Crystal  Space group  System  Theory  Result  expt.
PbBi6O12  P1  -  r2SCAN meta-GGA  modulus of rigidity 33 GPa; Young modulus 90 GPa  -
Zr2Nb3C4O  R-3m  -  isotropic Eliashberg theory in r2SCAN  isotropic Migdal–Eliashberg critical temperature 16.4 K  -
Cs6InGaSb4  P2_1/m  (001)-oriented surface  r2SCAN meta-GGA  surface energy γ 0.14 J m-2  -
YRhSi2  Cmcm  -  r2SCAN+rVV10  bulk elastic modulus 136 GPa  -
fluorite-type nickel disilicide  -  (311)-oriented surface, ISPIN = 1  r2SCAN meta-GGA  surface energy γ 1.39 J m-2  -
Sc2B2C  R-3m  -  r2SCAN meta-GGA  bulk elastic modulus 170 GPa  -
SiSF8  R3  -  HSE06 hybrid DFT  theoretical smallest direct band-gap energy Eg,dir 7.63 eV  -
LaOS  Cmce  -  HSE06 hybrid DFT  theoretical smallest direct band-gap energy Eg,dir 3.07 eV  -
Pb7Bi4Se13  C2/m  -  HSE06 hybrid DFT  theoretical band gap Eg 0.95 eV  band gap = 0.29 eV (monoclinic)
AlZr4N3  P6_3/mmc  -  DFT (PBEsol)  modulus of rigidity 123 GPa; Young modulus 303 GPa  -
TiTaB2  I41md  -  r2SCAN meta-GGA  D_calc 9.57 g/cm³; energy relative to the most stable decomposition products 24 meV per atom; cohesive energy per atom 7.15 eV atom⁻¹; density of states at the Fermi level 0.34 per eV per atom  -
HfSnO4  P2/c  (11-1) surface  r2SCAN meta-GGA  surface energy γ 1.39 J m-2  -
In2SeS2  R-3m  -  r2SCAN+rVV10  ΔHf -0.71 eV atom⁻¹  -
Sc2Sn3TeO12  Cmm2  -  r2SCAN meta-GGA  bulk elastic modulus 196 GPa  -
Sc3HfAs4  Pm-3m  -  r2SCAN meta-GGA  D_calc 6.31 g/cm³; energy relative to the most stable decomposition products 7 meV per atom; cohesive energy per atom 5.24 eV atom⁻¹; density of states at the Fermi level 0.22 per eV per atom  -
Al5Nb3O12  P-3c1  -  r2SCAN+rVV10  ΔHf -3.01 eV atom⁻¹  -
Ba2AgBiTi4O12  Amm2  -  r2SCANh  magnetic moment 0.00 μB/atom  -
Ca2Lu3Zn2N5  I4/mmm  -  r2SCAN meta-GGA  intermediate-to-maximum principal plasma frequency ratio 1; planar-surface αs 65 %; daylight transmittance at a film thickness of 10 nm 64 %; negative of the ratio of the real to the imaginary part of the permittivity at 633 nm 0.00; spectral reflectance at 633 nm 18 %; difference in reflectivity between polarization directions at a wavelength of 633 nm 2 points  -
LiAl2B4N  R-3m  -  r2SCAN meta-GGA  bulk elastic modulus 156 GPa  -
NaMnTe2  Pc  -  r2SCAN meta-GGA  maximum atomic magnetic moment μ_max 4.22 μB; magnetic polarization J 0.00 T; abs(P(EF)) 0.00 %; E(lowest non-FM order) − E(FM) -9 meV per magnetic atom  -
ScAsS3  Pnma  temperature: 300  Boltzmann equation in PET-MAD, on a structure that the potential relaxed and DFT didn't  off-diagonal fraction κOD/κL at 300 K (phonon Boltzmann transport, MLFF) 4.46 %; four-phonon scattering rate normalized to the total rate for heat-carrying phonons at 300 K (BTE with MLP force constants) 5.4 %; phonon mean free path at 50% cumulative lattice thermal conductivity at 300 K (BTE, machine-learning potential) 37.9 nm; phonon thermal conductivity along a at 300 K from the BTE with MLIP force constants 2.66 W/(m·K); lattice thermal conductivity κb at 300 K from BTE calculations with an ML potential 8.77 W/(m·K); lattice contribution to the c-axis thermal conductivity at 300 K from Boltzmann transport theory with a machine learning potential (MLP) 1.65 W/(m·K)  -
Y2NF2  P-3m1  -  r2SCAN+D4  modulus of rigidity 66 GPa; Young modulus 167 GPa  -
Cd2Ge2As3P  C2  -  r2SCAN+rVV10  phonon thermal conductivity κph in the direction where it is highest, from the Boltzmann equation with r2SCAN at 300 K 7.33 W/(m·K)  -
Zr5Cl4  P-3m1  -  r2SCAN meta-GGA  bulk elastic modulus 33 GPa  -